Computed values

Formula; Theory; Height of Ge above the clean surface's top atoms [Å]; Displacement of Ge from the lattice site [Å]; Distance from Ge to the nearest Ir [Å]; Bader charge of Ge [e]; Largest displacement of a host atom [Å]
Ge substituting for one Ir atom at a depth of 4.4 Å in Ir(111); rev-vdW-DF2; -4.41; 0.01; 2.73; 0.67; 0.03